DFT results

Task: estimate the r²SCAN result for a neutral Gd vacancy in Gd2BiO2 in I4/mmm (Gd-rich).
Answer: energy of formation 6.9 eV

Q: What does r²SCAN give for a neutral Hf vacancy defect in Hf3Ge in P42/n (8g site at (0.11, 0.22, 0.03), under Hf-rich conditions)?
A: The energy of formation is 2.8 eV.

Q: What does r²SCAN give for a neutral Ga vacancy defect in SrGa2O4 in P21/c (4e (0.35, 0.14, 0.57), Ga-rich environment)?
A: The energy of formation is 8.5 eV.

Task: estimate the r2SCAN+rVV10 result for a neutral In vacancy defect in In2GeS in I-42d (μ_In at the In-rich limit).
Answer: energy of formation 2.3 eV